First-principles data

HSE06 predicts that double perovskite Ca2GaTaO6 has a V/N of 11.5 Å³ per atom.

r2SCAN+rVV10 predicts that Ag2ZrCl6 (P42/mnm, No. 136) has a V/N of 25.1 Å³ per atom.